DFT results

Task: estimate the PBEsol+U+V (U and V by linear response) result for MnO4Ru (I4_1/a) (element: Ru).
Answer: PBEsol+U+V band gap 0.98 eV

Q: What does GGA-PBE give for V4FeP3 (P6322)?
A: The volume is 12.2 A^3/atom.